DFT results

Compound  Space group  System  Functional  Electron affinity [eV]
BeHg2Te3  Cmc21  (100) surface, 13.1 Å film  LDA  4.2